Calculated properties

When one Ar atom on unsupported pristine monolayer MoS₂ in the 1H phase is calculated with HSE06-D3(BJ) on r2SCAN+rVV10 geometries (remark: r2SCAN+rVV10 missed its lab check on the few such cases measured; partly strain, at r2SCAN+rVV10's lattice constant), the ETS − E_sheet − E_gas for permeation is 13.40 eV and the energy difference between the permeation transition state and the physisorbed state is 13.53 eV.
When interstitial O in amorphous In-Ga-Zn oxide (In:Ga:Zn = 2:1:1) (at a site where it rests at charge 0 as a peroxide ion, with O bonded to Zn at 2.09 Å, Zn at 2.13 Å, In at 2.36 Å, and O bonded to Ga at 1.95 Å, Zn at 2.08 Å, In at 2.36 Å) is calculated with DD-PBE0 (remark: a learned potential made the glass; not checked against measurements, and a related check on crystals missed; a single hole may be bound too weakly; one site in one model; includes a lasting rearrangement of the glass), the effective correlation energy U is -1.11 eV.
We ran DFT (PBEsol) on a freestanding 3.02-nm-thick (111)-oriented thin film of CoAl (cobalt aluminide) [Pm-3m, #221] (37 atomic layers, symmetric Al termination) (remark: this method missed its lab check on elements' work functions) and found that its Φ is 4.65 eV.
We ran r2SCAN+rVV10 on rescaled r2SCAN geometries on hydrogen trapped by the molybdenum vacancy in Mo₃Al [Pm-3n, #223] (remark: not checked against measurements) and found that its log₁₀ cv for 50% H trapping at 100 °C (cv in vacancies per host atom) is -12.4, its log₁₀ cv for 50% H trapping at 400 °C (cv in vacancies per host atom) is -6.9 and its log₁₀ cv for 50% H trapping at 800 °C (cv in vacancies per host atom) is -4.4.
We ran r2SCAN+rVV10 on the reaction Ru(dmpd)* + H2 → RuH(dmpd)* + H* (with that H on an atom that held the fragment) on amorphous SiO2 with 4.1 OH per nm², carrying the product of O-H* + Ru(dmpd)2 → O-Ru(dmpd)* + Hdmpd (1.45 nm² periodic slab model) (remark: not checked against measurements; one patch of a glass that a learned potential made; the precursor's own reaction is doubtful; the slab has a lower form) and found that its Ea from the adsorbed state is 0.74 eV, its ΔETS (vs. separated reactants) is 0.13 eV and its reaction energy from the separated reactants to the adsorbed products is -0.13 eV.
We ran RPBE on r2SCAN geometries on Al_i in amorphous Ni₅₀Ta₅₀ (atom relaxed after insertion at the largest voids, unweighted mean over sites) (remark: the same calculation in r2SCAN missed its lab check; a learned potential made the glass; single hops understate the barrier to diffusion) and found that its energy barrier of the most facile single hop is 1.06 eV.
When 1,3-cyclohexadiene adsorbed on Ru(10-11) (chd: 1,3-cyclohexadiene) is calculated with detailed balance with unit sticking on RPBE//rev-vdW-DF2 (remark: the same calculation in rev-vdW-DF2 missed its lab check on binding energies; some starts fell apart, so it may be short-lived), the log10 of the rate constant for desorption in s⁻¹ at 200 °C is 8.7, the log10 of the rate constant for desorption in s⁻¹ at 300 °C is 10.4 and the log10 of the rate constant for desorption in s⁻¹ at 400 °C is 11.6.
When one C atom on free-standing graphene with a single C vacancy is calculated with r2SCAN+rVV10 (remark: r2SCAN+rVV10 missed the one such barrier measured; the atom falls into the opening, which then holds it; changing places with one of the sheet's atoms may be far easier), the ΔE‡ for passage through the sheet (from the landing site) is 0.00 eV.
When an O atom (bonded to C, and to Ge of the surface) of intact adsorbed HCOOH on bare Ge(100) slab with p(2×2) dimer buckling (adsorbate coverage of 0.78 per nm²) is calculated with r2SCAN on r2SCAN+rVV10 geometries, the Bader effective charge of oxygen in the ground state is -1.18 e.
We ran ωB97M-V//ωB97X-D3(BJ) on gaseous 1,3-C4H6 (name: 1,3-butadiene) and found that its ionization energy without geometry relaxation is 8.98 eV and its adiabatic IE is 8.76 eV.
When a freestanding 0.48-nm-thick (0001)-oriented thin film of MoP (molybdenum phosphide) [P-6m2, #187] (3 atomic planes, both outermost planes Mo, [11-20] transport at 300 K) is calculated with RPBE on rescaled r2SCAN geometries (remark: not checked against measurements), the width-normalised ballistic conductance for a chemical potential shift of -0.2 eV is 8.57 G₀/nm, the width-normalised ballistic conductance for a chemical potential shift of -0.1 eV is 7.79 G₀/nm, the width-normalised ballistic conductance for a chemical potential shift of +0.1 eV is 7.92 G₀/nm and the width-normalised ballistic conductance for a chemical potential shift of +0.2 eV is 8.42 G₀/nm.
We ran HSE06 on r2SCAN+rVV10 geometries on Ruddlesden-Popper Sr2SnO4 (stress-free) (remark: not checked against measurements) and found that its energy relative to 1 perovskite SrSnO3 + 1 rock-salt SrO is -157.4 meV per formula unit.